Task: estimate the PBEsol result for Rb2Cu2HfTe4 (rubidium copper hafnium telluride) in C222.
Answer: ΔH_f -0.70 eV/atom

Task: estimate the SOGGA11 result for Zr4Zn2In5 intermetallic in P2/m.
Answer: ΔH_f -0.33 eV/atom

Task: estimate the PET-OMat-S (machine-learned potential) result for HfNb4MoN6 in R3.
Answer: ΔH_f -1.07 eV/atom

Experiment gives Al8Mn5 (R3m) a formation enthalpy of -40.8 kcal/mol (298 K).
Q: What does SevenNet-0 (machine-learned potential) give for gamma2-Al8Mn5?
A: The ΔH_f is -0.22 eV/atom.

Q: What does r2SCAN give for Ga2CdSiAs4 in I-42m?
A: The ΔH_f is -0.32 eV/atom.

Q: What does OFR2 give for V4AlC2P in P-6m2 (remark: doubtful: it includes the strain energy of another functional's geometry)?
A: The ΔH_f is -0.70 eV/atom.

Task: estimate the r2SCAN+D4 result for ordered SbSe0.5S1.5 in Cm (remark: doubtful: it includes the strain energy of another functional's geometry).
Answer: ΔH_f -0.30 eV/atom

Q: What does HSE06 give for SrCa4Mg intermetallic in P4/mmm (remark: doubtful: it includes the strain energy of another functional's geometry)?
A: The ΔH_f is -0.01 eV/atom.

Task: estimate the vdW-DF result for ZrSe2I2 in P-1 (remark: doubtful: it includes the strain energy of another functional's geometry).
Answer: ΔH_f -1.09 eV/atom

Q: What does r2SCAN+D3(BJ)-ATM give for Rb2AgCl7 (rubidium silver chloride) in C2/m?
A: The ΔH_f is -1.19 eV/atom.

Task: estimate the PET-OMAD-S (machine-learned potential) result for ordered Cu2ZrTe0.5S2.5 in Cm.
Answer: ΔH_f -0.85 eV/atom

Q: What does rVV10 give for Sn4HfS9Se in Cm?
A: The ΔH_f is -0.68 eV/atom.

Q: What does r2SCAN+D3(BJ)-ATM give for ordered Mg0.25Zn0.75Se0.5Te0.5 in Cm?
A: The ΔH_f is -0.76 eV/atom.

Q: What does PBEsol give for Nb4Pd9Pt3 in Cm?
A: The ΔH_f is -0.55 eV/atom.

Q: What does SevenNet-0 (machine-learned potential) give for Zn2Ca2PbSrS6 in Amm2?
A: The ΔH_f is -1.36 eV/atom.

Q: What does r2SCAN give for HfNb3Mo2N6 (hafnium niobium molybdenum nitride) in P3m1?
A: The ΔH_f is -1.00 eV/atom.

Task: estimate the r2SCAN result for CuAg5As2S8 in C2.
Answer: ΔH_f -0.17 eV/atom

Task: estimate the HSE06 result for Mg2Cd2Se3Te in C2.
Answer: ΔH_f -1.01 eV/atom

Q: What does HSE06 give for MgTaRh2 intermetallic in P4/mmm (remark: doubtful: it includes the strain energy of another functional's geometry)?
A: The ΔH_f is -0.72 eV/atom.

Task: estimate the r2SCAN result for Sr3In2Sn2 intermetallic in Immm.
Answer: ΔH_f -0.69 eV/atom

Task: estimate the r2SCAN result for Cu3Ag4AuAl in Cm.
Answer: ΔH_f 0.00 eV/atom

Task: estimate the PBEsol result for Ba2Sr2RhAu intermetallic in P-4m2.
Answer: ΔH_f -0.30 eV/atom

Task: estimate the PET-OMat-S (machine-learned potential) result for Hf4RhIn in P4/mmm.
Answer: ΔH_f -0.40 eV/atom

Task: estimate the r2SCAN result for CuLi4NCl2 in Immm.
Answer: ΔH_f -1.19 eV/atom

Q: What does PBEsol give for monoclinic Cu2SiS3?
A: The ΔH_f is -0.50 eV/atom.

Q: What does PET-MAD-S 1.6 (machine-learned potential) give for Ba2CaAu intermetallic in R3m?
A: The ΔH_f is -0.37 eV/atom.

Task: estimate the r2SCAN+SOC result for RuB (ruthenium boride) in P6_3/mmc (remark: doubtful: it includes the strain energy of another functional's geometry).
Answer: ΔH_f -0.28 eV/atom

Q: What does N12 give for NiIn6Bi2 intermetallic in P-62m (remark: doubtful: it includes the strain energy of another functional's geometry)?
A: The ΔH_f is -0.01 eV/atom.

Q: What does AM05 give for CsMnBiCl6 (cesium manganese bismuth chloride) in P312 (remark: doubtful: it includes the strain energy of another functional's geometry)?
A: The ΔH_f is -1.32 eV/atom.

Task: estimate the PBEsol result for Cr4Fe5 in I4/mmm.
Answer: ΔH_f 0.05 eV/atom

Task: estimate the MS0 result for Ti2WRu intermetallic in P4/mmm (remark: doubtful: it includes the strain energy of another functional's geometry).
Answer: ΔH_f -0.42 eV/atom

Task: estimate the SCAN+rVV10 result for Nb2WTiO8 (niobium tungsten titanium oxide) in Cmmm (remark: doubtful: it includes the strain energy of another functional's geometry).
Answer: ΔH_f -2.77 eV/atom